Simulation summary

Zr3Si3N8 [Pm] by GLLB-SC => calculated smallest valence-to-conduction band gap at the same k-point 3.774 eV
LaBiAl2O6 [I-42m], +1.5% uniaxial strain along [100], other dimensions held by PBEsol => calculated smallest valence-to-conduction band gap at the same k-point 2.540 eV
In₄Te₂SeS [Cm, no. 8], -2.25% (100) biaxial strain, out-of-plane dimension fixed by HSE06@PBE => calculated smallest valence-to-conduction band gap at the same k-point 0.970 eV
BaAl₂SnO₆ [R32, no. 155], pressurized to 4.5 GPa by LDA => calculated smallest valence-to-conduction band gap at the same k-point 0.224 eV
LaYO3 [P-3m1] by GW (G₀W₀@PBE) => calculated smallest valence-to-conduction band gap at the same k-point 5.787 eV
ordered GaAs₀.₈₇₅P₀.₁₂₅ [P3m1, no. 156], -2.4% (0001) biaxial strain, out-of-plane dimension fixed by LDA => calculated smallest valence-to-conduction band gap at the same k-point 0.837 eV
cubic LaAlO₃ [Pm3̄m, no. 221] by HSE06 => calculated smallest valence-to-conduction band gap at the same k-point 5.053 eV [measured: LaAlO3 (perovskite, R-3c): band gap 5.6 eV]
P₂Se₃, isolated sheet, -1% in-plane uniaxial strain perpendicular to the shortest lattice vector by r2SCAN => calculated smallest valence-to-conduction band gap at the same k-point 2.297 eV
Cs4HfTiCl12 [R-3m], at 8 GPa by revPBE => calculated smallest valence-to-conduction band gap at the same k-point 2.337 eV
ordered Sc₀.₇₅Al₀.₂₅N [Pm, no. 6] by HSE06 => calculated smallest valence-to-conduction band gap at the same k-point 2.834 eV
Sc₃InGa₂N₆ [Cm, no. 8] by HSE06+D3(BJ) => calculated smallest valence-to-conduction band gap at the same k-point 2.632 eV
MgB₂I₈ [P3̄m1, no. 164] by HSE06@PBE => calculated smallest valence-to-conduction band gap at the same k-point 1.750 eV